Simulation summary

the reaction Hdmpd* → dmpd* + H* on Ru(0001), Hdmpd: 2,4-dimethyl-1,3-pentadiene, dmpd: 2,4-dimethylpentadienyl
functional: harmonic transition-state theory on RPBE//rev-vdW-DF2
log10 of the forward rate constant in s⁻¹ (200 °C): 8.4
log10 of the forward rate constant in s⁻¹ (300 °C): 9.2
log10 of the forward rate constant in s⁻¹ (400 °C): 9.8
log10 of the backward rate constant in s⁻¹ (300 °C, per site at unit coverages): 4.9
log10 of the reaction probability per collision from the gas (300 °C): -6.4

amorphous indium gallium oxide (3:1 In:Ga) with one O replaced by Cl, at an O site originally bonded to Ga at 1.84 Å, Ga at 1.98 Å, In at 2.24 Å, In at 2.43 Å
functional: HISS
remark: a learned potential made the glass; not checked against measurements; one site in one model; includes a lasting rearrangement of the glass
reaction energy of filling the O vacancy (negative if favourable) (from ½Cl2, charge 0 when empty and +1 when filled, Fermi level at the conduction band minimum): -2.44 eV
reaction energy of filling the O vacancy (negative if favourable) (from ½Cl2, charge +2 when empty and +1 when filled, Fermi level at the conduction band minimum): -2.01 eV

gallium nitride (space group P63mc, hexagonal), wurtzite structure, in shear on (11-20) along [0001], other stresses relaxed
functional: RPBE
remark: past the first instability in r2SCAN
true shear stress (at 35% shear strain): 25.0 GPa
true shear stress (at 38.5% shear strain): 25.3 GPa
true shear stress (at 40.2% shear strain): 24.9 GPa
true shear stress (at 42% shear strain): 24.0 GPa

wurtzite ZnO (space group P63mc), Al on Zn's site next to Mg on Zn's site, charge +1, atom: Mg with 4 O at 1.95 to 2.01 Å, part of the defect
functional: PBEsol ΔSCF on r2SCAN geometries
remark: such values missed their lab check, which had only other elements; the frozen core may make Mg's shifts 10 to 20% too large
core-level Mg 2p binding-energy shift (relative to Mg on Zn's site at charge 0): 0.58 eV

Si(100)(2×1)-Br, one Br atop each dimer atom, etch step (*Si)2(*SiBr)SiBr + H(g) → Si-H-Si, with the radical bridging the two atoms whose bond has parted (H• breaking the Si-Si back bond), 1.18 nm² cell
functional: rev-vdW-DF2//r2SCAN+rVV10
remark: r2SCAN+rVV10 missed its lab check on barriers; semilocal DFT tends to lower or remove radicals' barriers; the saddle covers only a later part of the step; the saddle covers only part of the step
reverse barrier: 0.28 eV

monoclinic hafnium oxide, Al(Hf)-N(O) pair, charge +1, spin 1/2, on the O site with 3 Hf at a mean 2.08 Å, about C1 symmetry, nucleus: O with 3 Hf at 2.05 to 2.13 Å, 2.64 Å from the atom with the most spin
functional: r2SCAN on HSE06 geometries
remark: this charge is never the stable one
net spin on the atom (in its Voronoi cell): 0.021 electrons

Ca2 Sn6 Zn3 (space group Cmcm, orthorhombic), r2SCAN structure, axes c < a < b
functional: r2SCAN + SOC
mean Fermi velocity: 5.74 ×10⁵ m/s

zinc-blende GeSi (space group F-43m), Er on Si's site, ordered model, charge +1, Er relaxed off the site, no free-carrier scattering
functional: r2SCAN + T-matrix and Boltzmann transport
remark: this method missed its lab check on dopants that give free carriers; rough, as its electronic state depends on the k-points; the real, disordered material conducts heat much less well; sensitive to a small gap between the defect's levels
lattice thermal conductivity at 300 K (1e17 defects/cm³): 125 W/(m K)
lattice thermal conductivity at 300 K (1e18 defects/cm³): 109 W/(m K)
lattice thermal conductivity at 300 K (1e19 defects/cm³): 68.9 W/(m K)
lattice thermal conductivity at 300 K (1e20 defects/cm³): 25.4 W/(m K)